When an O atom (neighbours Zn at 1.95 Å (which has 4 O), Zn at 1.96 Å (5 O), In at 2.21 Å (6 O), In at 2.28 Å (6 O)) in low-density a-InGaZnO<sub>4</sub> model with ρ = 5.53 g·cm⁻³ (pristine, quenched model 8, 1 eV broadening, energies calibrated against the measured ZnO peak) is calculated with LAK with a full core hole on r2SCAN geometries (remark: not checked against measurements; a learned potential made the glass), the O K-edge XANES peak height (absolute cross section, peak 1 of 2) is 0.97 Mb and the peak absorption cross section at the oxygen K edge (2nd peak out of 2) is 0.70 Mb.